Computed values

Compound	Case	Functional	Mean Pb–host bond length ⟨d⟩ at a site in the outermost atomic layer [Å]	Mean Pb–host bond distance with Pb in the 2nd atomic layer [Å]	Mean bond length of Pb to its host neighbors in the third layer, inter-row site [Å]	Mean host–Pb bond length for substitutional Pb in the third atomic layer under a dimer row [Å]	Mean Pb–host bond length in the fourth atomic layer (between the dimer rows) [Å]	Mean Pb–host bond length in the fourth atomic layer (under a dimer row) [Å]
Cl-covered Ge(001)-2×1	neutral Pb atom on Ge's site, surface cell area 1.28 nm²	r2SCAN+rVV10	2.71	2.68	2.65	2.66	2.65	2.62